| crystal | symmetry | case | functional | remark | result |
|---|---|---|---|---|---|
| bixbyite-phase In2O3(111) after hydroxylation, with 3.4 OH/nm² in bridging positions | - | C atom (in C12H33HfN4; bonded to 3 H and N; C-N 1.46 Å; one of 3 alike) of reacted Hf(NEtMe)4 (turned into C12H33HfN4 (with H from the slab, on O)), areal coverage of 0.56 per square nanometer | PBEsol ΔSCF on r2SCAN+rVV10 geometries | its lab check passed, but had no case like this; other products may be lower | C 1s core-level binding energy (CLBE, from the surface's pre-adsorption vacuum level, aligned to one measured peak) 289.93 eV |
| hexagonal lanthanum sesquioxide | P-3m1 | Ni substituting for La (NiLa), N↑ − N↓ equivalent to 2 μB at q = -1 and 1 μB at q = -2, higher-lying local minimum at q = -2 | HISS | it has rearranged away from the named sites; one vibration describes it poorly; such barriers missed their lab check, and real ones can be far lower | classical thermal barrier for electron capture from the 1D configuration-coordinate model, starting charge state -1 0.00 eV; electron capture barrier from Marcus theory (initial charge state -1) 0.00 eV |
| (111) surface of germanium with one Br atop every top-layer Ge atom | - | etch step (*Ge)2GeBr2 + H2O(g) → (*Ge)GeBr2(OH) + *GeH (H2O breaking the Ge-Ge back bond; once the site has reacted with 1 Br2), 1.25 nm² supercell | r2SCAN+rVV10 | not checked against measurements; an adsorbed atom starts beneath the surface; includes the strain of a crowded layer; other bonds change too | reaction energy from the separated reactants to the product -2.47 eV |
| atomic O adlayer on the Al/Cu-terminated θ-CuAl2(101) surface | - | supercell area of 1.41 nm² | optB88-vdW//rev-vdW-DF2 | not checked against measurements; lies above a mixture of thinner and denser layers in rev-vdW-DF2 | E_f per adsorbate at 2.1 nm⁻² (average, referenced to O2(g)) -4.33 eV; E_f per adsorbate at 4.3 nm⁻² (average, referenced to O2(g)) -4.28 eV |
| wolfram | Im-3m | silicon impurity atom on the (110) facet, one terrace-adsorbed Si atom per 8.2 Å of ledge, on an unreconstructed vicinal (5 4 -1) face with ledges along [1-11] and terraces 11.6 Å across | PBEsol | - | vertical distance above the unrelaxed terrace plane 1.72 Å; shortest Si-W interatomic distance 2.43 Å |
| bare Ir(111) surface | - | surface Ir atom (bonded to 9 Ir, and to Cl and Ti of the adsorbate; 0.1 Å above the adsorbate-free surface's top heavy atom; one of 2 alike) beside the adsorbed product of the step TiCl4 → TiCl3* + Cl*, areal coverage of 0.98 per square nanometer | r2SCAN on r2SCAN+rVV10 geometries | the product may have lower forms | Bader atomic charge q(Ir) in the electronic ground state -0.02 e; Ir Bader charge (core-hole state, incl. hole charge) -0.17 e; range of initial-state Ir 4f7/2 core-level shifts among like atoms (max − min) 0.08 eV |
| TaB2 | P6/mmm | Re migration by the interstitial mechanism | optB86b-vdW on r2SCAN geometries | not checked against measurements | activation energy for migration within the (001) plane 3.18 eV; upper bound on the 3D migration barrier 4.20 eV; solution energy at the highest saddle point, relative to bulk Re 11.39 eV; E_int − E_min, with E_int for the true interstitial and E_min for the lowest-energy form, on a host site 2.33 eV; diffusion barrier between interstitial sites, excluding paths that rest on a host atom's site 1.44 eV |
| gaseous B(SMe)3 | - | name: tris(methanethiolato)borane | binary-encounter-Bethe (BEB) theory on Hartree-Fock orbitals with an ωB97M-V threshold | this method missed its lab check | σ_max (total electron-impact ionization) 21.5 Å² |